First-principles data

Cd3BeS2Te2 (Pm, monoclinic) by r²SCAN -> formation energy -0.64 eV per atom
Ta2Ag9Ni (P4/mmm, tetragonal) by HSE06 (remark: doubtful) -> formation energy 0.46 eV per atom
LiZnIn (C2/m) by PBEsol -> formation energy -0.18 eV per atom
NbRu2Al6 (Fmmm, orthorhombic) by PBEsol -> formation energy -0.39 eV per atom